DFT results

When the elementary step AlHF2* + * → AlF2* + H* on W(110) is calculated with r2SCAN+rVV10//rev-vdW-DF2 (remark: this method puts whole depositions too far uphill), the energy of reaction with all species adsorbed separately is -0.10 eV.
We ran DFT (PBEsol) on the band of the rock of NH2 bonded to Si (4 modes per cell) at the reacting site before the step N-H* + HfCl4 → N-HfCl3* + HCl on NH2/H-terminated Si(100)-(2×1) (one of each per dimer, all NH2 on the same side of the dimer row) (supercell cross-section 1.2 nm²) and found that its intensity-weighted ⟨ν̃_harm⟩ is 830 cm-1.
When gaseous Al(NMe2)3 (name: tris(dimethylamido)aluminium) is calculated with B2GP-PLYP-D3(BJ)//ωB97X-D3(BJ) (remark: not checked against measurements; the ion is at best metastable), the electron affinity (adiabatic) is -0.29 eV and the negative-ion vertical detachment energy is 0.55 eV.
We ran rev-vdW-DF2 on the band of the Al-O stretch of OH bonded to Al (the highest in wavenumber of 3 such; one mode per cell) on amorphous Al2O3 with 7.2 OH per nm² (1.1 nm² cell) (remark: one small patch, and a learned potential made the glass) and found that its average bond length for the stretching mode is 1.731 Å.